DFT results

Task: estimate the DD-PBE0 on HSE06 geometries result for silicon-site iridium in α-quartz SiO2 (charge +2, spin 1/2, about C2 symmetry, nucleus: O with 1 Si at 1.74 Å and 1 Ir at 1.77 Å, 1.77 Å from the atom with the most spin, mean of 2 alike).
Answer: isotropic ¹⁷O hyperfine constant A_iso -15.4 MHz, ¹⁷O axial hyperfine parameter b with A∥ = a + 2b -25.3 MHz, ¹⁷O quadrupolar coupling constant C_Q -7.83 MHz and site spin magnetisation (Voronoi-cell integration) 0.118 electrons

Q: What does HSE give for hafnium-site tungsten in monoclinic HfO2 (space group P2_1/c) (charge +1, spin 1/2, about C1 symmetry, nucleus: O with 1 W at 1.91 Å and 2 Hf at 2.15 to 2.19 Å, 1.91 Å from the atom with the most spin)?
A: The isotropic ¹⁷O hyperfine constant A_iso is 3.65 MHz, the ¹⁷O axial hyperfine parameter b with A∥ = a + 2b is -6.07 MHz, the ¹⁷O quadrupolar coupling constant C_Q is 2.67 MHz, the nuclear quadrupole coupling asymmetry η is 0.83, the site spin magnetisation (Voronoi-cell integration) is 0.030 electrons and the s-projected spin magnetization within the atom's PAW sphere is -0.001 electrons.

Task: estimate the PBEsol on HSE06 geometries result for a vacancy of Al next to a vacancy of O in θ-Al2O3 (space group C2/m) (charge +2, spin 3/2, on the Al site with 4 O at a mean 1.77 Å and the O site with 3 Al at a mean 1.83 Å, about Cs symmetry, nucleus: O with 2 Al at 1.90 to 1.91 Å, with the most spin) (remark: the ground state is unsure).
Answer: isotropic ¹⁷O hyperfine constant A_iso -10.6 MHz, ¹⁷O axial hyperfine parameter b with A∥ = a + 2b -35.3 MHz, ¹⁷O quadrupolar coupling constant C_Q -12.0 MHz and site spin magnetisation (Voronoi-cell integration) 0.798 electrons